Simulation summary

crystal, symmetry, method, B_0 [GPa]
PdPt7Si2, I4/mmm, DFT-r2SCAN, 232
Sc6AsP3S2, C2/m, DFT-r2SCAN, 101
ScNi2Al5, I4/mmm, DFT-r2SCAN, 116
Ba2Au4Zn3Al, P-4m2, DFT-r2SCAN, 66
C4H4N4O2Zn, P21/c, r²SCAN+rVV10, 19
ThAu2Si2, I4/mmm, DFT-r2SCAN, 137
LiV2O5, Pmn2_1, r²SCAN+U, 62
PdAu3Al, C2/m, DFT-r2SCAN, 145
saltonseaite (K3NaMnCl6), -, r²SCAN+U+rVV10, 23
Y2WCoSi2C, Cm, DFT-r2SCAN, 131
CaAuGa6, P4/mmm, DFT-r2SCAN, 68
SbAsSe3, Pnma, r²SCAN+rVV10, 32